With PBEsol ΔSCF on r2SCAN+rVV10 geometries, we obtain for a surface Co atom (bonded to H and 9 Co, and to C of the adsorbate; 0.1 Å above the adsorbate-free surface's top heavy atom) beside intact adsorbed AlEt3 on Co(0001) (clean surface) (at a coverage of 1.19/nm²) (remark: its lab check passed, but had no case like this; partly dissociated, with a bond stretched by over 18%; its calibration, in a metal, may not carry over; at best metastable, as a reacted form is lower; about the mean of a spin-split line) a Co 2p3/2 BE (vs. EF, one-point calibration to experiment) of 778.19 eV.